Computed values

monoclinic Ca3V2O7 [#8]
functional: r2SCAN+U shifted to the HSE06 gap
computed absorption onset energy minus bandgap: 0.17 eV
direct absorption onset at α = 10 μm⁻¹: 2.48 eV
coefficient of direct absorption for 589 nm light: 0.012 per μm
theoretical maximum power conversion efficiency of a 0.5 μm thick solar cell from direct absorption: 16.8 %

orthorhombic RbZnNpS3 [#63]
functional: r2SCAN+rVV10 shifted to the HSE06 gap
computed absorption onset energy minus bandgap: 0.18 eV
direct absorption onset at α = 10 μm⁻¹: 2.77 eV
coefficient of direct absorption for 589 nm light: 0.00 per μm
theoretical maximum power conversion efficiency of a 0.5 μm thick solar cell from direct absorption: 11.9 %

Na3LiU3S8 [R-3m]
functional: r2SCAN shifted to the HSE06 gap
computed absorption onset energy minus bandgap: 0.08 eV
direct absorption onset at α = 10 μm⁻¹: 2.41 eV
coefficient of direct absorption for 589 nm light: 0.00 per μm
theoretical maximum power conversion efficiency of a 0.5 μm thick solar cell from direct absorption: 14.6 %

tetragonal NaRuO4 [#88]
functional: r2SCAN shifted to the HSE06 gap
computed absorption onset energy minus bandgap: 0.38 eV
direct absorption onset at α = 10 μm⁻¹: 1.80 eV
coefficient of direct absorption for 589 nm light: 0.97 per μm
theoretical maximum power conversion efficiency of a 0.5 μm thick solar cell from direct absorption: 11.6 %

orthorhombic VI2Br [#38]
functional: r2SCAN+U+rVV10 shifted to the HSE06 gap
computed absorption onset energy minus bandgap: 0.08 eV
direct absorption onset at α = 10 μm⁻¹: 2.05 eV
coefficient of direct absorption for 589 nm light: 15 per μm
theoretical maximum power conversion efficiency of a 0.5 μm thick solar cell from direct absorption: 24.5 %

orthorhombic Cs2PdPo2 [#71]
functional: r2SCAN shifted to the HSE06 gap with spin–orbit coupling
computed absorption onset energy minus bandgap: 1.15 eV
direct absorption onset at α = 10 μm⁻¹: 1.54 eV
theoretical maximum power conversion efficiency of a 0.5 μm thick solar cell from direct absorption: 2.3 %

Na5Fe2(CO3)2(PO4)2 [Pm]
functional: r2SCAN+U shifted to the HSE06 gap
computed absorption onset energy minus bandgap: 1.17 eV
direct absorption onset at α = 10 μm⁻¹: 4.11 eV
coefficient of direct absorption for 589 nm light: 0.014 per μm
theoretical maximum power conversion efficiency of a 0.5 μm thick solar cell from direct absorption: 2.7 %

trigonal AgNiAuF6 [#163]
functional: r2SCAN+U shifted to the HSE06 gap
computed absorption onset energy minus bandgap: 0.00 eV
direct absorption onset at α = 10 μm⁻¹: 1.66 eV
coefficient of direct absorption for 589 nm light: 53 per μm
theoretical maximum power conversion efficiency of a 0.5 μm thick solar cell from direct absorption: 30.2 %

monoclinic CsNaPbS2 [#12]
functional: r2SCAN+rVV10 shifted to the HSE06 gap
computed absorption onset energy minus bandgap: 0.26 eV
direct absorption onset at α = 10 μm⁻¹: 3.02 eV
coefficient of direct absorption for 589 nm light: 0.00 per μm
theoretical maximum power conversion efficiency of a 0.5 μm thick solar cell from direct absorption: 8.2 %

monoclinic Zn2MnSiO6 [#4]
functional: r2SCAN+U shifted to the HSE06 gap
computed absorption onset energy minus bandgap: 0.02 eV
direct absorption onset at α = 10 μm⁻¹: 3.53 eV
coefficient of direct absorption for 589 nm light: 0.00 per μm
theoretical maximum power conversion efficiency of a 0.5 μm thick solar cell from direct absorption: 9.0 %

monoclinic LaTaON2 [#14]
functional: r2SCAN shifted to the HSE06 gap
computed absorption onset energy minus bandgap: 0.38 eV
direct absorption onset at α = 10 μm⁻¹: 2.94 eV
coefficient of direct absorption for 589 nm light: 0.00 per μm
theoretical maximum power conversion efficiency of a 0.5 μm thick solar cell from direct absorption: 8.6 %

orthorhombic KCeZnTe3 [#63]
functional: r2SCAN+rVV10 shifted to the HSE06 gap
computed absorption onset energy minus bandgap: 0.74 eV
direct absorption onset at α = 10 μm⁻¹: 3.46 eV
coefficient of direct absorption for 589 nm light: 0.00 per μm
theoretical maximum power conversion efficiency of a 0.5 μm thick solar cell from direct absorption: 5.0 %

tetragonal Rb2BaPu2O7 [#139]
functional: r2SCAN shifted to the HSE06 gap
computed absorption onset energy minus bandgap: 0.43 eV
direct absorption onset at α = 10 μm⁻¹: 3.45 eV
coefficient of direct absorption for 589 nm light: 0.00 per μm
theoretical maximum power conversion efficiency of a 0.5 μm thick solar cell from direct absorption: 5.8 %

triclinic AgNi2TeO6 [#1]
functional: r2SCAN+U shifted to the HSE06 gap
computed absorption onset energy minus bandgap: 0.15 eV
direct absorption onset at α = 10 μm⁻¹: 1.47 eV
coefficient of direct absorption for 589 nm light: 14 per μm
theoretical maximum power conversion efficiency of a 0.5 μm thick solar cell from direct absorption: 28.5 %

monoclinic CaV3O(PO4)3 [#4]
functional: r2SCAN+U shifted to the HSE06 gap
computed absorption onset energy minus bandgap: 0.56 eV
direct absorption onset at α = 10 μm⁻¹: 5.12 eV
coefficient of direct absorption for 589 nm light: 0.00 per μm
theoretical maximum power conversion efficiency of a 0.5 μm thick solar cell from direct absorption: 8.1 %

rhombohedral RbPd2Se3 [#166]
functional: r2SCAN+rVV10 shifted to the HSE06 gap
computed absorption onset energy minus bandgap: 0.03 eV
direct absorption onset at α = 10 μm⁻¹: 1.67 eV
coefficient of direct absorption for 589 nm light: 30 per μm
theoretical maximum power conversion efficiency of a 0.5 μm thick solar cell from direct absorption: 32.1 %

triclinic FrTlS4 [#1]
functional: r2SCAN+rVV10 shifted to the HSE06 gap
computed absorption onset energy minus bandgap: 0.10 eV
direct absorption onset at α = 10 μm⁻¹: 2.46 eV
coefficient of direct absorption for 589 nm light: 0.00 per μm
theoretical maximum power conversion efficiency of a 0.5 μm thick solar cell from direct absorption: 16.4 %

orthorhombic RbBa2RuO5 [#71]
functional: r2SCAN shifted to the HSE06 gap
computed absorption onset energy minus bandgap: 0.13 eV
direct absorption onset at α = 10 μm⁻¹: 2.81 eV
coefficient of direct absorption for 589 nm light: 0.00 per μm
theoretical maximum power conversion efficiency of a 0.5 μm thick solar cell from direct absorption: 7.4 %

Tl3Tb2YS6 [C2/m]
functional: r2SCAN+rVV10 shifted to the HSE06 gap
remark: 4f levels left out
computed absorption onset energy minus bandgap: 1.09 eV
direct absorption onset at α = 10 μm⁻¹: 3.68 eV
coefficient of direct absorption for 589 nm light: 0.00 per μm
theoretical maximum power conversion efficiency of a 0.5 μm thick solar cell from direct absorption: 1.7 %

trigonal AcRh2O6 [#162]
functional: r2SCAN shifted to the HSE06 gap
computed absorption onset energy minus bandgap: 0.05 eV
direct absorption onset at α = 10 μm⁻¹: 0.52 eV
coefficient of direct absorption for 589 nm light: 4.5 per μm
theoretical maximum power conversion efficiency of a 0.5 μm thick solar cell from direct absorption: 13.1 %

tetragonal CaCuTeF [#129]
functional: r2SCAN shifted to the HSE06 gap
computed absorption onset energy minus bandgap: 0.06 eV
direct absorption onset at α = 10 μm⁻¹: 3.24 eV
coefficient of direct absorption for 589 nm light: 0.00 per μm
theoretical maximum power conversion efficiency of a 0.5 μm thick solar cell from direct absorption: 7.0 %

Ho5ErN6 [C2/m]
functional: r2SCAN shifted to the HSE06 gap
remark: 4f levels left out
computed absorption onset energy minus bandgap: 0.47 eV
direct absorption onset at α = 10 μm⁻¹: 1.45 eV
coefficient of direct absorption for 589 nm light: 21 per μm
theoretical maximum power conversion efficiency of a 0.5 μm thick solar cell from direct absorption: 18.8 %

defect chalcopyrite HgGa2Se4
functional: r2SCAN+rVV10 shifted to the HSE06 gap
computed absorption onset energy minus bandgap: 0.04 eV
direct absorption onset at α = 10 μm⁻¹: 2.94 eV
coefficient of direct absorption for 589 nm light: 2.4 per μm
theoretical maximum power conversion efficiency of a 0.5 μm thick solar cell from direct absorption: 23.0 %

BaEu(OH)2Cl2 [P3m1]
functional: r2SCAN shifted to the HSE06 gap
computed absorption onset energy minus bandgap: 0.62 eV
direct absorption onset at α = 10 μm⁻¹: 3.74 eV
coefficient of direct absorption for 589 nm light: 0.00 per μm
theoretical maximum power conversion efficiency of a 0.5 μm thick solar cell from direct absorption: 3.4 %